First-principles data

1. Au3F8 (P21/c): r2SCAN+rVV10 and HSE06 maximum polar LO phonon wavenumber 635 cm-1
2. monoclinic Ba6Br3IrP2 (C2/m): r2SCAN+rVV10 (remark: without LO-TO splitting) highest Γ-point phonon frequency 222 cm-1